crystal, system, functional, remark, result
isolated neutral Si–Mn atom pair, "lowest electronic state found, classical scattering, repulsive part of the potential, vs. center-of-mass energy", scalar-relativistic ωB97M-V, not checked against measurements, momentum-transfer cross section at 100 eV 2.97 Å²; momentum-transfer cross section at 300 eV 1.77 Å²; momentum-transfer cross section at 1000 eV 0.833 Å²; momentum-transfer cross section at 3000 eV 0.377 Å²
silicon (100)-(2×1) with a single hydrogen on each dimer atom, "etch step (*Si)2(*SiH)SiH + H2O(g) → (*Si)2(*SiH)Si(OH) + H2(g) (H2O replacing H), surface unit cell of 1.18 nm²", r2SCAN+rVV10, -, "ZPVE correction to the activation barrier from the adsorbed state -0.11 eV; zero-point energy correction to the transition-state energy, relative to the separated reactants -0.06 eV; zero-point energy contribution to the adsorption energy prior to reaction 0.05 eV; ZPE(separated products) − ZPE(separated reactants) -0.14 eV"